With HSE06, we obtain for NaCuCl₄ (P2₁/c) a calculated direct band gap of 1.85 eV and a calculated band gap including spin-orbit coupling of 1.77 eV. Calculations on C16H12Br2N4O (Fdd2) with r2SCAN+rVV10 yield an electron effective mass me* along the c direction of 4.6 mₑ, an electron effective mass along [100] of 16 mₑ and a conduction-band effective mass along b of 17 mₑ. Calculations on Ni₂Al₅ (C2/c) with r2SCAN yield a Vzz(Ni) of 2.04 ×10²¹ V/m², a ηQ(Ni) of 0.56, a Ni quadrupolar coupling magnitude of 8.01 MHz and a highest NQR transition frequency for Ni of 4.21 MHz. With r2SCAN, we obtain for Na₂MgHfO₄ (P2/m) an E_coh with spin-orbit coupling of 5.50 eV/atom.